Calculated properties

| crystal | case | method | remark | activation barrier (from the adsorbed state) [eV] | transition-state energy (relative to the separated reactants) [eV] |
|---|---|---|---|---|---|
| (101) surface of α-cristobalite SiO2 with 4.9 Q³ silanols per nm² | reaction Al-O-H* + SiMe3(NMe2) → Al-O-SiMe3* + HNMe2 (next cycle's ligand exchange; following O-H* + AlMe3 → O-AlMe2* + CH4 and then O-AlMe2* + H2O → O-AlMe(OH)* + CH4 and then O-AlMe(OH)* + H2O → O-Al(OH)2* + CH4; the grafted Al is bonded to one O and one OH of the surface), A_cell = 1.63 nm² | HSE06-D3(BJ)//r2SCAN+rVV10 | r2SCAN+rVV10 missed its lab check on barriers; a higher saddle may lie on the way; the barrier may be largely the molecule's release from another site; the saddle covers only a later part of the step; the starting surface has a lower form | 1.30 | 0.02 |